Computed values

Crystal & System & Theory & Remark & Result \\
\hline
a-Si$_3$N$_4$ with 4.3 NH$_2$/nm² and 4.3 NH/nm² & reaction N-H* + Ru(tmm)(CO)3 → N-Ru(CO)3(tmm·H)* (Ru(tmm)(CO)3 = tricarbonyl(trimethylenemethane)ruthenium) at a full inhibitor layer of dichlorodimethylsilane (bound by SiMe2Cl2 + H* → SiC2H6Cl* + HCl; 2.6 per nm²), less one molecule per cell,, 10 Pa gas pressure, 1.16 nm² cell & transition-state theory on optB88-vdW//r2SCAN+rVV10 & not checked against measurements; from a constrained structure, not a true saddle; its edge-sharing tetrahedra may be unusually reactive; one patch of a glass that a learned potential made; the product can fall back, so it assumes a further step that takes 1 s; the slab has a lower form; the true top may be higher; with estimated vibrations & log10 of the net turnover frequency in s⁻¹ at 150 °C, neglecting competing reactions -11.9; log10 of the net turnover frequency in s⁻¹ at 250 °C, neglecting competing reactions -12.2; log10 of the net turnover frequency in s⁻¹ at 350 °C, neglecting competing reactions -12.4 \\
bare cobalt(0001) & reaction [C2H3O2]* + Hf(NMe2)4 → NMe2* + [C2H3O2]Hf(NMe2)3* (Hf(NMe2)4 = tetrakis(dimethylamido)hafnium) at a full inhibitor layer of acetic acid (bound by AcOH → C2H3O2* + ½ H2; 6.8 per nm²), less one molecule per cell,, 10 Pa gas pressure, 1.47 nm² cell & transition-state theory on r2SCAN+rVV10 & not checked against measurements; an upper limit; from a constrained structure, not a true saddle; the final products' energy is unknown; the true top may be higher; with estimated vibrations & log10 of the net turnover frequency in s⁻¹ at 150 °C, neglecting competing reactions -20.6; log10 of the net turnover frequency in s⁻¹ at 250 °C, neglecting competing reactions -17.7; log10 of the net turnover frequency in s⁻¹ at 350 °C, neglecting competing reactions -15.7 \\
bare tungsten(110) & reaction C4H9* → C4H8 + H* at a full inhibitor layer of butanethiol (bound by BuSH → C4H9* + S* + ½ H2; 2.7 per nm²), 1.48 nm² supercell & transition-state theory on rev-vdW-DF2//r2SCAN+rVV10 & r2SCAN+rVV10 missed its lab check on layers' densities and losses; the loss may only thin the layer & log10 of the net turnover frequency in s⁻¹ at 150 °C, neglecting competing reactions 5.4; log10 of the net turnover frequency in s⁻¹ at 250 °C, neglecting competing reactions 7.8; log10 of the net turnover frequency in s⁻¹ at 350 °C, neglecting competing reactions 9.5; log10 of the net turnover frequency in s⁻¹ at 450 °C, neglecting competing reactions 10.6 \\
clean TiN (100) facet & reaction RuCp2 → C10H9Ru* + H* (by C-H scission, with the H going to the surface's N; RuCp2 = bis(cyclopentadienyl)ruthenium) at a full inhibitor layer of acetylacetone (enol) (bound by Hacac → C5H7O2* + ½ H2; 3.4 per nm²), 10 Pa gas pressure, 1.78 nm² cell & transition-state theory on optB88-vdW//r2SCAN+rVV10 & not checked against measurements; from a constrained structure, not a true saddle; the final products' energy is unknown; with estimated vibrations & log10 of the net turnover frequency in s⁻¹ at 150 °C, neglecting competing reactions -58.7; log10 of the net turnover frequency in s⁻¹ at 250 °C, neglecting competing reactions -47.5; log10 of the net turnover frequency in s⁻¹ at 350 °C, neglecting competing reactions -39.8 \\
bare Cu(111) & reaction Ru(EtCp)2 → C14H17Ru* + H* (by C-H scission; Ru(EtCp)2 = bis(ethylcyclopentadienyl)ruthenium) at a full inhibitor layer of butylphosphonic acid (bound by BuPO3H2 → PC4H10O3* + ½ H2; 5.4 per nm²), 1.48 nm² cell, gas at 10 Pa & transition-state theory on rev-vdW-DF2//r2SCAN+rVV10 & not checked against measurements; a surface atom is drawn up, over an unknown barrier; from a constrained structure, not a true saddle; the final products' energy is unknown; with estimated vibrations & log10 of the net turnover frequency in s⁻¹ at 150 °C, neglecting competing reactions -33.1; log10 of the net turnover frequency in s⁻¹ at 250 °C, neglecting competing reactions -26.9; log10 of the net turnover frequency in s⁻¹ at 350 °C, neglecting competing reactions -22.6 \\
a-SiO$_2$ with an OH site density of 4.1 sites/nm² & reaction O-H* + HfCp(NMe2)3 → O-Hf(C5H5)(NMe2)2* + HNMe2 (HfCp(NMe2)3 = (cyclopentadienyl)tris(dimethylamido)hafnium) at a full inhibitor layer of butanoic acid (bound by nPrCOOH + OH* → C4H7O2* + H2O; 3.4 per nm²), 10 Pa gas pressure, 1.45 nm² cell & transition-state theory on ωB97M-V//r2SCAN+rVV10 & not checked against measurements; from a constrained structure, not a true saddle; one patch of a glass that a learned potential made; the separated products may be too high; the slab has a lower form; with estimated vibrations & log10 of the net turnover frequency in s⁻¹ at 150 °C, neglecting competing reactions -5.2; log10 of the net turnover frequency in s⁻¹ at 250 °C, neglecting competing reactions -5.2; log10 of the net turnover frequency in s⁻¹ at 350 °C, neglecting competing reactions -5.1 \\
bare ruthenium(0001) & reaction HfCl4 → HfCl4* (between the inhibitors) at a full inhibitor layer of pivalic acid (bound by tBuCOOH → C5H9O2* + ½ H2; 3.8 per nm²), less one molecule per cell,, 10 Pa gas pressure, 1.57 nm² cell & transition-state theory on optB88-vdW//r2SCAN+rVV10 & not checked against measurements; from a constrained structure, not a true saddle; other bonds change too; the inhibitors move aside, over an unknown barrier; the top may be a constrained point on the way into the layer; with estimated vibrations & log10 of the net turnover frequency in s⁻¹ at 150 °C, neglecting competing reactions -1.7; log10 of the net turnover frequency in s⁻¹ at 250 °C, neglecting competing reactions -1.4; log10 of the net turnover frequency in s⁻¹ at 350 °C, neglecting competing reactions -1.1 \\
a-Al$_2$O$_3$ with an OH site density of 7.2 sites/nm² & reaction [C4H11O3Si]* + Mo(CO)6 → [C4H11O3Si]Mo(CO)5* + CO at a full inhibitor layer of butyltrihydroxysilane (bound by Si(nBu)(OH)3 + OH* → SiC4H11O3* + H2O; 3.6 per nm²), less one molecule per cell,, 10 Pa gas pressure, 1.11 nm² cell & transition-state theory on ωB97M-V//r2SCAN+rVV10 & not checked against measurements; one patch of a glass that a learned potential made; the reference layer relaxed to a lower form; the slab has a lower form; with estimated vibrations & log10 of the net turnover frequency in s⁻¹ at 150 °C, neglecting competing reactions -6.7; log10 of the net turnover frequency in s⁻¹ at 250 °C, neglecting competing reactions -5.4; log10 of the net turnover frequency in s⁻¹ at 350 °C, neglecting competing reactions -4.5 \\
a-Ta$_2$O$_5$ with an OH site density of 4.7 sites/nm² & reaction Ru(C6H6)(chd) → Ru(C6H6)* + chd (Ru(C6H6)(chd) = (benzene)(1,3-cyclohexadiene)ruthenium), 10 Pa gas pressure, 1.27 nm² cell & transition-state theory on ωB97M-V//r2SCAN+rVV10 & r2SCAN+rVV10 missed its lab check on sticking probabilities; a lower path may exist; one patch of a glass that a learned potential made; the saddle may be that of another motion; the slab has a lower form; with estimated vibrations & log10 of the net turnover frequency in s⁻¹ at 150 °C, neglecting competing reactions -15.7; log10 of the net turnover frequency in s⁻¹ at 250 °C, neglecting competing reactions -12.3; log10 of the net turnover frequency in s⁻¹ at 350 °C, neglecting competing reactions -10.6; log10 of the net turnover frequency in s⁻¹ at 450 °C, neglecting competing reactions -9.3 \\
Si(100)-2×1:H, with a single H on every dimer atom & reaction BuSH → SBu* + H* (by S-H scission, opening one of the surface's Si-Si bonds; BuSH = butanethiol), 10 Pa gas pressure, 1.18 nm² cell & transition-state theory on HSE06-D3(BJ)//r2SCAN+rVV10 & r2SCAN+rVV10 missed its lab check on sticking probabilities & log10 of the net turnover frequency in s⁻¹ at 150 °C, neglecting competing reactions -11.2; log10 of the net turnover frequency in s⁻¹ at 250 °C, neglecting competing reactions -9.2; log10 of the net turnover frequency in s⁻¹ at 350 °C, neglecting competing reactions -7.7; log10 of the net turnover frequency in s⁻¹ at 450 °C, neglecting competing reactions -7.4 \\
OH-terminated 4H-SiC(0001) (one OH per surface Si atom) & reaction O-H* + RuO4 → O-RuO3(OH)*, 10 Pa gas pressure, 0.98 nm² cell & transition-state theory on rev-vdW-DF2//r2SCAN+rVV10 & this method missed its lab check on sticking probabilities; a higher saddle may lie on the way; an electron probably moves on adsorption; on the hexagonally stacked one of this polytype's two terraces; the path was followed in a higher electronic state; the product can fall back, so it assumes a further step that takes 1 s & log10 of the net turnover frequency in s⁻¹ at 150 °C, neglecting competing reactions -23.5; log10 of the net turnover frequency in s⁻¹ at 250 °C, neglecting competing reactions -21.5; log10 of the net turnover frequency in s⁻¹ at 350 °C, neglecting competing reactions -20.0; log10 of the net turnover frequency in s⁻¹ at 450 °C, neglecting competing reactions -19.0 \\
bare molybdenum(110) & reaction Ru(tmm)(CO)3 → Ru(tmm)(CO)2* + CO* (Ru(tmm)(CO)3 = tricarbonyl(trimethylenemethane)ruthenium) at a full inhibitor layer of trimethoxy(propyl)silane (bound by Si(nPr)(OMe)3 → SiC5H13O2* + CH2O* + ½ H2; 2.0 per nm²), less one molecule per cell,, 10 Pa gas pressure, 1.54 nm² cell & transition-state theory on rev-vdW-DF2//r2SCAN+rVV10 & not checked against measurements; the inhibitors move aside, over an unknown barrier; the product can fall back, so it assumes a further step that takes 1 s; with estimated vibrations & log10 of the net turnover frequency in s⁻¹ at 150 °C, neglecting competing reactions -7.6; log10 of the net turnover frequency in s⁻¹ at 250 °C, neglecting competing reactions -6.1; log10 of the net turnover frequency in s⁻¹ at 350 °C, neglecting competing reactions -5.0 \\
amorphous MoO$_3$ with 4.1 OH/nm² (model of the native oxide on Mo) & reaction O-[C3H9Si]* + MoO2Cl2 → O-MoOCl2(O[C3H9Si])* at a full inhibitor layer of (dimethylamino)trimethylsilane (bound by SiMe3(NMe2) + H* → SiC3H9* + C2H7N; 2.7 per nm²), 10 Pa gas pressure, 1.46 nm² cell & transition-state theory on HSE06-D3(BJ)//r2SCAN+rVV10 & not checked against measurements; from a constrained structure, not a true saddle; one patch of a glass that a learned potential made; the product can fall back, so it assumes a further step that takes 1 s; with estimated vibrations & log10 of the net turnover frequency in s⁻¹ at 250 °C, neglecting competing reactions -11.3; log10 of the net turnover frequency in s⁻¹ at 400 °C, neglecting competing reactions -11.9; log10 of the net turnover frequency in s⁻¹ at 550 °C, neglecting competing reactions -12.3 \\
a-HfO$_2$ with an OH site density of 6.7 sites/nm² & reaction HfCl4 → HfCl3* + Cl* at a full inhibitor layer of butylamine (bound by BuNH2 + OH* → C4H10N* + H2O; 4.2 per nm²), less one molecule per cell,, 10 Pa gas pressure, 1.19 nm² cell & transition-state theory on HSE06-D3(BJ)//r2SCAN+rVV10 & not checked against measurements; an unconfirmed saddle; one patch of a glass that a learned potential made; the product can fall back, so it assumes a further step that takes 1 s; with estimated vibrations & log10 of the net turnover frequency in s⁻¹ at 150 °C, neglecting competing reactions -3.0; log10 of the net turnover frequency in s⁻¹ at 250 °C, neglecting competing reactions -2.4; log10 of the net turnover frequency in s⁻¹ at 350 °C, neglecting competing reactions -2.1 \\